Relaxed structures from a DFT study of interstitial Na at the Cd core of the 30° Shockley partial in CdTe (F-43m)

They can include metastable forms and reference structures, such as a clean host or a free molecule. Learned potentials proposed many of the starting structures, and made any amorphous part.

The defect in the perfect supercell (Cd288NaTe288, charge -1), relaxed in r2SCAN:
577
Lattice="24.0947 -22.7167 0 24.0947 22.7167 0 0 0 18.5481" pbc="T T T"
Te 24.091 -19.875 0.004
Cd 26.768 -18.935 0
Te 18.74 -16.086 0.002
Cd 21.417 -15.141 0
Te 13.383 -12.302 0.002
Te 21.414 -12.303 -0.001
Te 29.437 -12.311 0.005
Cd 24.089 -11.356 0.002
Cd 32.104 -11.366 0.01
Na 37.494 -9.466 0.007
Te 16.057 -8.517 -0.001
Te 24.089 -8.517 0.006
Te 32.098 -8.525 0.003
Cd 10.709 -7.572 0
Cd 18.732 -7.573 0.003
Cd 26.762 -7.57 0.007
Cd 34.727 -7.519 0.013
Te 10.708 -4.732 0.006
Te 18.737 -4.735 0.006
Te 26.767 -4.733 0.004
Te 34.803 -4.704 0.006
Cd 5.354 -3.787 0.001
Cd 13.386 -3.789 0.006
Cd 21.413 -3.789 0.002
Cd 29.436 -3.777 0.001
Cd 37.484 -3.762 0.001
Te 5.351 -0.948 0.005
Te 13.387 -0.948 0.003
Te 29.447 -0.942 -0.001
Cd 0.005 0.004 0
Cd 8.029 -0.008 0.003
Cd 16.065 -0.01 0.004
Cd 24.092 -0.002 0.001
Te 8.024 2.833 -0.002
Te 16.066 2.833 -0.001
Te 24.095 2.837 -0.001
Cd 18.745 3.772 0.003
Cd 42.84 3.793 0.001
Te 10.69 6.612 0.007
Te 18.753 6.616 0.004
Te 34.804 6.632 0
Cd 13.391 7.423 0.005
Cd 37.48 7.577 0.001
Te 29.449 10.412 0.003
Cd 32.126 11.36 0.005
Te 24.099 14.198 0.003
Te 32.126 14.198 0
Cd 26.779 15.145 0.003
Cd 22.753 -18.928 2.323
Te 22.754 -16.091 2.318
Te 30.777 -16.096 2.32
Cd 17.399 -15.144 2.321
Cd 25.431 -15.149 2.313
Te 17.396 -12.305 2.317
Te 25.426 -12.309 2.319
Te 33.439 -12.316 2.329
Cd 12.047 -11.357 2.322
Cd 20.072 -11.361 2.316
Cd 28.098 -11.364 2.326
Te 12.045 -8.518 2.318
Te 20.074 -8.521 2.32
Te 28.099 -8.524 2.325
Cd 14.721 -7.571 2.318
Cd 22.748 -7.573 2.326
Cd 30.763 -7.562 2.325
Te 6.692 -4.734 2.319
Te 14.724 -4.732 2.324
Te 22.75 -4.734 2.323
Te 30.777 -4.729 2.321
Te 38.823 -4.707 2.321
Cd 9.369 -3.789 2.324
Cd 17.402 -3.789 2.326
Cd 25.424 -3.787 2.321
Cd 33.441 -3.768 2.325
Cd 41.512 -3.77 2.328
Te 1.338 -0.948 2.318
Te 9.367 -0.949 2.323
Te 17.404 -0.95 2.322
Te 25.432 -0.949 2.319
Te 33.461 -0.936 2.315
Te 41.498 -0.936 2.315
Cd 4.015 -0.002 2.325
Cd 12.044 -0.007 2.32
Cd 20.081 -0.007 2.317
Cd 28.107 0.001 2.32
Cd 36.138 0.01 2.312
Cd 44.178 0.009 2.315
Te 4.011 2.837 2.319
Te 12.048 2.835 2.316
Te 20.082 2.833 2.322
Te 28.109 2.838 2.313
Te 36.14 2.845 2.312
Te 44.171 2.846 2.322
Cd 6.687 3.778 2.317
Cd 14.73 3.761 2.323
Cd 22.759 3.782 2.318
Cd 30.784 3.789 2.312
Cd 38.817 3.791 2.314
Te 14.741 6.609 2.342
Te 22.764 6.622 2.314
Te 30.788 6.627 2.313
Te 38.816 6.629 2.32
Cd 9.357 7.554 2.336
Cd 17.424 7.553 2.324
Cd 25.442 7.569 2.31
Cd 33.464 7.577 2.318
Te 17.417 10.4 2.332
Te 25.438 10.409 2.316
Te 33.464 10.415 2.323
Cd 20.102 11.346 2.313
Cd 28.114 11.359 2.323
Te 20.098 14.189 2.335
Te 28.111 14.198 2.322
Cd 22.779 15.148 2.328
Cd 30.788 15.144 2.316
Te 22.758 17.986 2.317
Cd 25.438 18.931 2.316
Te 36.102 -8.495 2.39
Cd 38.86 -7.522 2.367
Cd 12.011 11.3 2.377
Te 24.09 -19.878 4.64
Cd 26.767 -18.935 4.637
Te 18.737 -16.087 4.64
Te 26.765 -16.095 4.635
Cd 29.439 -15.151 4.639
Cd 21.415 -15.146 4.637
Te 13.384 -12.303 4.641
Te 21.413 -12.307 4.634
Te 29.437 -12.309 4.645
Cd 16.06 -11.357 4.636
Cd 24.088 -11.362 4.637
Te 16.061 -8.519 4.635
Te 24.087 -8.523 4.643
Te 32.102 -8.526 4.642
Cd 10.706 -7.571 4.634
Cd 18.739 -7.576 4.639
Cd 26.759 -7.573 4.644
Te 10.707 -4.732 4.642
Te 18.738 -4.737 4.645
Te 26.768 -4.735 4.638
Te 34.799 -4.702 4.642
Te 42.841 -4.726 4.641
Cd 5.36 -3.788 4.64
Cd 13.384 -3.789 4.642
Cd 21.413 -3.791 4.644
Cd 29.44 -3.781 4.646
Cd 37.483 -3.766 4.649
Te 21.417 -0.951 4.636
Te 5.354 -0.948 4.643
Te 13.383 -0.949 4.639
Te 29.449 -0.945 4.638
Te 37.48 -0.935 4.631
Te 45.513 -0.942 4.632
Cd 0.004 0.001 4.637
Cd 8.031 -0.004 4.642
Cd 16.062 -0.012 4.64
Cd 24.092 -0.003 4.637
Cd 32.122 0.009 4.637
Cd 40.159 0.012 4.633
Te 8.028 2.837 4.636
Te 16.068 2.83 4.641
Te 24.095 2.836 4.636
Te 32.128 2.845 4.63
Te 40.153 2.846 4.635
Cd 10.707 3.77 4.636
Cd 18.745 3.775 4.641
Cd 26.77 3.784 4.63
Cd 34.805 3.793 4.632
Cd 42.83 3.792 4.639
Te 10.706 6.616 4.645
Te 18.753 6.617 4.644
Te 26.777 6.623 4.628
Te 34.804 6.63 4.636
Cd 21.432 7.565 4.633
Cd 29.452 7.575 4.632
Cd 37.481 7.576 4.639
Te 21.428 10.406 4.635
Te 29.45 10.413 4.64
Cd 16.075 11.35 4.647
Cd 24.107 11.357 4.635
Cd 32.126 11.361 4.64
Te 16.081 14.191 4.648
Te 24.105 14.197 4.645
Te 32.124 14.2 4.636
Cd 26.782 15.148 4.642
Cd 18.76 15.158 4.647
Te 26.775 17.986 4.635
Cd 21.429 18.939 4.637
Cd 32.108 -11.369 4.659
Cd 13.381 7.548 4.654
Te 13.398 10.396 4.657
Cd 34.733 -7.518 4.754
Cd 44.175 0.005 6.95
Te 28.11 2.841 6.949
Cd 30.786 3.789 6.946
Te 30.79 6.626 6.949
Cd 25.443 7.568 6.947
Cd 22.753 -18.932 6.96
Te 22.752 -16.093 6.956
Te 30.781 -16.097 6.956
Cd 17.4 -15.14 6.959
Cd 25.428 -15.149 6.954
Te 17.4 -12.302 6.954
Te 25.425 -12.309 6.956
Te 33.457 -12.314 6.966
Cd 12.044 -11.356 6.958
Cd 20.078 -11.359 6.953
Cd 28.098 -11.361 6.965
Te 12.044 -8.517 6.952
Te 20.075 -8.521 6.959
Te 28.098 -8.522 6.963
Te 36.154 -8.528 6.972
Cd 14.722 -7.575 6.952
Cd 22.749 -7.572 6.962
Cd 30.767 -7.571 6.968
Cd 38.829 -7.561 6.96
Te 6.695 -4.733 6.958
Te 14.721 -4.735 6.96
Te 22.754 -4.734 6.96
Te 30.785 -4.733 6.96
Te 38.821 -4.728 6.957
Cd 9.371 -3.785 6.961
Cd 17.397 -3.792 6.962
Cd 25.429 -3.786 6.956
Cd 33.453 -3.769 6.971
Cd 41.5 -3.776 6.959
Te 17.401 -0.952 6.958
Te 1.337 -0.948 6.956
Te 9.37 -0.946 6.96
Te 25.432 -0.948 6.954
Te 33.464 -0.936 6.955
Te 41.496 -0.942 6.95
Cd 4.014 -0.003 6.961
Cd 12.049 -0.006 6.959
Cd 20.078 -0.007 6.954
Cd 28.105 0.003 6.954
Cd 36.142 0.011 6.952
Te 4.011 2.836 6.955
Te 12.048 2.836 6.955
Te 20.082 2.833 6.958
Te 36.14 2.846 6.952
Te 44.169 2.842 6.956
Cd 6.687 3.778 6.954
Cd 14.726 3.776 6.956
Cd 22.759 3.78 6.956
Cd 38.817 3.794 6.955
Te 14.733 6.618 6.964
Te 22.765 6.619 6.951
Te 38.818 6.631 6.957
Cd 9.361 7.559 6.963
Cd 17.411 7.562 6.96
Cd 33.466 7.575 6.955
Te 17.411 10.404 6.957
Te 25.439 10.407 6.953
Te 33.463 10.413 6.959
Cd 12.033 11.345 6.965
Cd 20.09 11.355 6.95
Cd 28.116 11.359 6.96
Te 20.087 14.195 6.958
Te 28.115 14.198 6.959
Cd 22.765 15.148 6.96
Cd 30.793 15.144 6.958
Te 22.759 17.985 6.955
Cd 25.439 18.93 6.954
Te 24.093 -19.875 9.278
Cd 26.771 -18.933 9.276
Te 18.736 -16.089 9.277
Te 26.771 -16.094 9.272
Cd 21.413 -15.145 9.274
Cd 29.446 -15.15 9.276
Te 13.384 -12.301 9.276
Te 21.413 -12.306 9.273
Te 29.442 -12.308 9.28
Cd 16.061 -11.356 9.271
Cd 24.087 -11.36 9.274
Cd 32.113 -11.361 9.282
Te 16.058 -8.517 9.273
Te 24.086 -8.521 9.28
Te 32.124 -8.521 9.277
Cd 10.712 -7.573 9.273
Cd 18.734 -7.574 9.275
Cd 26.758 -7.571 9.28
Cd 34.795 -7.568 9.277
Te 10.708 -4.733 9.279
Te 18.738 -4.735 9.279
Te 26.767 -4.733 9.276
Te 34.805 -4.731 9.277
Te 42.84 -4.729 9.272
Cd 5.354 -3.786 9.274
Cd 13.385 -3.791 9.281
Cd 21.413 -3.79 9.278
Cd 29.44 -3.781 9.276
Cd 37.479 -3.774 9.274
Te 13.388 -0.951 9.276
Te 21.419 -0.95 9.271
Te 5.352 -0.947 9.279
Te 29.445 -0.944 9.273
Te 37.482 -0.94 9.268
Te 45.513 -0.942 9.268
Cd 0.003 0.003 9.274
Cd 8.029 -0.004 9.277
Cd 16.065 -0.007 9.277
Cd 24.095 -0.003 9.274
Cd 32.117 0.012 9.268
Cd 40.161 0.008 9.269
Te 8.029 2.837 9.272
Te 16.066 2.834 9.273
Te 24.098 2.837 9.274
Te 32.124 2.847 9.267
Te 40.157 2.844 9.271
Cd 10.705 3.778 9.27
Cd 18.743 3.776 9.276
Cd 26.773 3.785 9.269
Cd 34.8 3.795 9.268
Cd 42.835 3.79 9.276
Te 10.709 6.62 9.276
Te 18.749 6.618 9.275
Te 26.78 6.624 9.266
Te 34.803 6.631 9.274
Cd 13.384 7.562 9.277
Cd 21.427 7.567 9.267
Cd 29.457 7.572 9.269
Cd 37.48 7.578 9.275
Te 13.391 10.406 9.272
Te 21.424 10.407 9.267
Te 29.452 10.41 9.277
Cd 16.068 11.356 9.27
Cd 24.103 11.356 9.269
Cd 32.129 11.358 9.28
Te 16.074 14.196 9.269
Te 24.099 14.195 9.275
Te 32.13 14.197 9.275
Cd 26.777 15.142 9.276
Cd 18.752 15.152 9.273
Te 26.773 17.981 9.273
Cd 21.425 18.939 9.272
Cd 22.754 -18.927 11.595
Te 22.753 -16.09 11.592
Te 30.785 -16.094 11.595
Cd 17.397 -15.142 11.595
Cd 25.43 -15.147 11.588
Te 17.397 -12.303 11.59
Te 25.425 -12.307 11.594
Te 33.462 -12.312 11.596
Cd 12.049 -11.355 11.596
Cd 20.073 -11.359 11.59
Cd 28.097 -11.36 11.595
Te 12.047 -8.517 11.593
Te 20.072 -8.52 11.595
Te 28.099 -8.521 11.597
Te 36.155 -8.527 11.582
Cd 14.723 -7.57 11.592
Cd 22.747 -7.575 11.599
Cd 30.768 -7.569 11.585
Cd 38.827 -7.557 11.572
Te 6.692 -4.733 11.592
Te 14.725 -4.731 11.599
Te 22.752 -4.735 11.597
Te 30.783 -4.732 11.594
Te 38.826 -4.725 11.588
Cd 9.369 -3.789 11.597
Cd 17.403 -3.789 11.599
Cd 25.425 -3.786 11.593
Cd 33.451 -3.769 11.582
Cd 41.506 -3.775 11.587
Te 1.338 -0.947 11.592
Te 9.368 -0.948 11.596
Te 17.407 -0.95 11.593
Te 25.433 -0.947 11.593
Te 33.459 -0.936 11.586
Te 41.499 -0.941 11.587
Cd 4.016 -0.002 11.599
Cd 12.045 -0.007 11.592
Cd 20.085 -0.006 11.59
Cd 28.108 0.002 11.593
Cd 36.136 0.011 11.58
Cd 44.178 0.007 11.586
Te 4.015 2.838 11.594
Te 12.046 2.835 11.588
Te 20.082 2.834 11.594
Te 28.111 2.84 11.588
Te 36.139 2.847 11.587
Te 44.172 2.844 11.594
Cd 6.691 3.781 11.591
Cd 14.724 3.774 11.589
Cd 22.757 3.783 11.591
Cd 30.786 3.792 11.587
Cd 38.818 3.789 11.59
Te 14.729 6.617 11.591
Te 22.765 6.622 11.584
Te 30.791 6.629 11.59
Te 38.816 6.627 11.593
Cd 9.365 7.562 11.591
Cd 17.408 7.56 11.59
Cd 25.442 7.569 11.582
Cd 33.468 7.577 11.594
Te 17.409 10.402 11.583
Te 25.439 10.409 11.587
Te 33.467 10.414 11.598
Cd 12.039 11.346 11.58
Cd 20.087 11.354 11.581
Cd 28.115 11.357 11.594
Te 20.087 14.193 11.587
Te 28.114 14.196 11.593
Cd 22.765 15.146 11.592
Cd 30.79 15.145 11.591
Te 22.758 17.984 11.589
Cd 25.437 18.931 11.589
Cd 34.733 -7.517 13.799
Te 24.092 -19.876 13.912
Cd 26.768 -18.934 13.91
Te 18.738 -16.084 13.912
Te 26.767 -16.094 13.908
Cd 21.416 -15.142 13.91
Cd 29.441 -15.148 13.909
Te 13.385 -12.304 13.915
Te 21.413 -12.303 13.909
Te 29.437 -12.307 13.916
Cd 16.061 -11.357 13.91
Cd 24.088 -11.357 13.912
Cd 32.109 -11.369 13.902
Te 16.061 -8.518 13.91
Te 24.087 -8.518 13.917
Te 32.102 -8.526 13.911
Cd 10.706 -7.572 13.909
Cd 18.737 -7.573 13.915
Cd 26.76 -7.569 13.914
Te 10.705 -4.733 13.916
Te 18.738 -4.734 13.918
Te 26.769 -4.731 13.911
Te 34.799 -4.703 13.911
Te 42.841 -4.729 13.907
Cd 5.36 -3.787 13.913
Cd 13.381 -3.788 13.915
Cd 21.415 -3.789 13.917
Cd 29.442 -3.78 13.909
Cd 37.483 -3.763 13.891
Te 5.355 -0.948 13.916
Te 13.384 -0.948 13.912
Te 21.419 -0.95 13.911
Te 29.448 -0.943 13.912
Te 37.478 -0.931 13.901
Te 45.513 -0.944 13.905
Cd 0.002 0.002 13.91
Cd 8.032 -0.005 13.916
Cd 16.064 -0.014 13.91
Cd 24.095 -0.001 13.911
Cd 32.122 0.009 13.908
Cd 40.159 0.012 13.901
Te 8.03 2.836 13.91
Te 16.066 2.828 13.904
Te 24.096 2.838 13.909
Te 32.126 2.844 13.905
Te 40.157 2.847 13.91
Cd 10.707 3.772 13.906
Cd 18.742 3.775 13.911
Cd 26.772 3.786 13.904
Cd 34.803 3.791 13.908
Cd 42.834 3.796 13.911
Te 10.71 6.617 13.909
Te 18.748 6.617 13.907
Te 26.776 6.625 13.903
Te 34.805 6.629 13.913
Cd 13.385 7.552 13.905
Cd 21.427 7.564 13.9
Cd 29.452 7.576 13.907
Cd 37.482 7.575 13.914
Te 13.398 10.4 13.894
Te 21.428 10.406 13.896
Te 29.45 10.414 13.914
Cd 16.077 11.346 13.897
Cd 24.106 11.359 13.904
Cd 32.127 11.361 13.914
Te 16.082 14.187 13.882
Te 24.104 14.198 13.907
Te 32.124 14.2 13.911
Cd 26.782 15.148 13.91
Cd 18.761 15.155 13.899
Te 26.775 17.986 13.908
Cd 21.428 18.936 13.908
Cd 38.849 -7.52 16.149
Cd 22.755 -18.93 16.232
Te 22.752 -16.091 16.229
Te 30.782 -16.097 16.227
Cd 17.402 -15.138 16.232
Cd 25.427 -15.145 16.224
Te 17.4 -12.301 16.229
Te 25.426 -12.306 16.231
Te 33.434 -12.32 16.235
Cd 12.043 -11.358 16.231
Cd 20.077 -11.357 16.227
Cd 28.098 -11.359 16.235
Te 12.043 -8.519 16.228
Te 20.074 -8.518 16.234
Te 28.099 -8.52 16.234
Te 36.1 -8.491 16.17
Cd 14.72 -7.574 16.226
Cd 22.748 -7.571 16.237
Cd 30.764 -7.561 16.227
Te 6.694 -4.732 16.233
Te 14.719 -4.734 16.233
Te 22.756 -4.733 16.234
Te 30.781 -4.728 16.233
Te 38.818 -4.705 16.223
Cd 9.37 -3.786 16.236
Cd 17.396 -3.792 16.236
Cd 25.431 -3.786 16.23
Cd 33.446 -3.769 16.233
Cd 41.508 -3.771 16.218
Te 17.401 -0.951 16.232
Te 1.338 -0.946 16.229
Te 9.372 -0.946 16.234
Te 25.432 -0.947 16.231
Te 33.465 -0.937 16.227
Te 41.496 -0.938 16.222
Cd 4.016 -0.004 16.234
Cd 12.05 -0.005 16.232
Cd 20.078 -0.005 16.226
Cd 28.105 0.003 16.229
Cd 36.142 0.011 16.222
Cd 44.176 0.008 16.219
Te 4.011 2.836 16.229
Te 12.047 2.837 16.227
Te 20.081 2.836 16.23
Te 28.109 2.84 16.224
Te 36.141 2.846 16.227
Te 44.172 2.844 16.228
Cd 6.687 3.777 16.226
Cd 14.73 3.76 16.222
Cd 22.759 3.782 16.228
Cd 30.785 3.789 16.222
Cd 38.818 3.793 16.228
Te 14.742 6.608 16.215
Te 22.762 6.622 16.22
Te 30.788 6.627 16.225
Te 38.821 6.63 16.232
Cd 9.365 7.548 16.222
Cd 17.424 7.552 16.232
Cd 25.439 7.572 16.22
Cd 33.464 7.574 16.23
Te 17.426 10.398 16.208
Te 25.437 10.411 16.224
Te 33.461 10.413 16.234
Cd 12.002 11.311 16.165
Cd 20.112 11.345 16.221
Cd 28.115 11.361 16.233
Te 20.101 14.188 16.21
Te 28.111 14.199 16.232
Cd 22.781 15.149 16.226
Cd 30.789 15.145 16.23
Te 22.761 17.986 16.227
Cd 25.442 18.933 16.225
Te 26.768 -16.095 18.542
Cd 29.442 -15.154 18.545
Cd 16.059 -11.356 18.546
Te 42.844 -4.705 18.546
Te 21.417 -0.949 18.545
Te 37.484 -0.932 18.542
Te 45.512 -0.933 18.542
Cd 32.12 0.01 18.543
Cd 40.165 0.014 18.542
Te 32.123 2.845 18.542
Te 40.161 2.848 18.546
Cd 10.7 3.764 18.545
Cd 26.771 3.785 18.543
Cd 34.798 3.795 18.543
Te 26.775 6.624 18.539
Cd 21.433 7.562 18.541
Cd 29.452 7.574 18.544
Te 13.386 10.325 18.545
Te 21.431 10.404 18.544
Cd 16.138 11.312 18.542
Cd 24.11 11.359 18.544
Te 16.151 14.232 18.535
Cd 18.887 15.196 18.546
Te 26.772 17.983 18.546
Cd 21.439 18.951 18.544
